Simulation summary

When VAl10 (space group Fd-3m) is calculated with DFT (r2SCAN), the shortest V–Al bond length is 2.54 Å and the first-neighbor distance r(Al–Al) is 2.65 Å.